1. GeBi2Se2Te2, isolated sheet, ε_yy = +2%, other strain components zero, y in-plane and ⊥ shortest lattice vector: GGA-PBE nearest-neighbor distance averaged over all atoms 2.955 Å, out-of-plane distance between the outermost atoms 10.73 Å, shortest Se nearest-neighbour distance 2.904 Å, distance from Se to its farthest first-shell neighbor 3.301 Å